Simulation summary

formula; space group; case; method; remark; result
ordered CdS0.25Se0.5Te0.25; Amm2; In on the Cd site (InCd) (next to 2 S and 2 Se), In doping level: 25%; mTASK; -; "theoretical max. energy gap near E_F 0.447 eV; theoretical electronic gap between occupied and empty levels 0.000 eV"
Zr3S2Se3Te; -; 2D form; HSE; -; VBM depth below vacuum 5.60 eV
Co2Ir3W; -; thin (110)-oriented layer, ≈8-Å-thick layer with the outermost Co substituted by Ni, indices in the ordered crystal's lattice basis; HISS; -; theoretical VBM–CBM gap 0.00 eV
Al2GaN2As; P1; -; r²SCAN; -; average DOS within approximately ±0.4 eV of the Fermi level 0.052 states/eV per atom
ordered Sc0.5In0.25Ga0.25N; Pmmm; neutral missing In atom (VIn), supercell of 32 atoms; HSE; doubtful: a missing or small moment may come from starting with too little spin, or none; "theoretical max. energy gap near E_F 1.228 eV; theoretical electronic gap between occupied and empty levels 0.000 eV"
InCdLiSe3; P1; -; r²SCAN; -; "Voigt–Reuss–Hill shear modulus 14.78 GPa; polycrystalline Young's modulus (Hill) 39.23 GPa; ν_VRH 0.327; longitudinal acoustic velocity (polycrystalline average) 3.457 km s⁻¹; speed of sound (shear waves, polycrystal) 1.752 km s⁻¹; Debye characteristic temperature from elastic data 194.7 K"
BiCu2LaO2Se2; P4mm; In on the Bi site (InBi), site fraction 1/4; MACE-MPA-0 (machine-learned potential); -; substitutional energy 0.13 eV
InGaAl4As6; Cm; neutral As vacancy (site 6 of 6), 36-atom cell, from the pure elements; LDA; doubtful: it includes the strain energy of another functional's geometry; energy of formation 3.19 eV
In4P2AsSb; P3m1; Ge substituting for In (next to 3 P and 1 Sb), 1 in 16; HSE; -; theoretical electronic gap between occupied and empty levels 0.000 eV
MnPd4Zn3; Pmmm; -; r²SCAN; -; enthalpy of formation -0.57 eV per atom
CuCaO2; P4/mmm; Sc on the Cu site (ScCu), site fraction 1/8; MACE-MPA-0 (machine-learned potential); -; substitutional energy -5.04 eV
Hf3NbCN2; I4mm; (100) surface, 11.2 Å film; r²SCAN; -; theoretical VBM–CBM gap 0.00 eV
Ti6CSb2 (1 1 1); Fm-3m; 19.1 Å thick layer; HSE12s; -; average DOS within approximately ±0.2 eV of the Fermi level 0.670 states/eV per atom
Zr3Sc2C4; C2/m; -; r2SCAN+SOC; -; average DOS within approximately ±0.4 eV of the Fermi level 0.357 states/eV per atom
ordered CuGa2S3I0.5Br0.5; P1; -; HSE; doubtful: it includes the strain energy of another functional's geometry; ΔH_mix relative to CuGa2S3Br (Cm) and CuGa2S3I (Cm) -0.666 meV/atom
CoTi6Se2 (10-10); P-62m; 17.8 Å thick layer; SevenNet-l3i5 (machine-learned potential); -; surface energy per unit area 0.80 J/m2